- Al5PAs3Sb (space group Imm2, No. 44): AK13 (remark: doubtful) average electron effective mass 0.44 m0
- Cs2AgCl7 (space group I4/mmm, No. 139): BEEF-vdW average electron effective mass 0.70 m0